r2SCAN+rVV10 predicts that a parallel bilayer of boron phosphide sliding from Ab Bc to Ab Ca stacking (stacking listed bottom to top, anions in uppercase) (remark: not checked against measurements) has a 2D elastic constant C11 of one layer of 154.1 N/m and a 2D elastic constant C12 of one layer of 39.8 N/m.
LDA gives a bilayer of HfSSe (Se-Hf-S from the bottom) on HfSSe (S-Hf-Se from the bottom) sliding from AbC AcB to AbC BaC stacking (stacking listed bottom to top, anions in uppercase) (remark: not checked against measurements) a 2D elastic constant C11 of one layer of 80.6 N/m and a 2D elastic constant C12 of one layer of 15.5 N/m.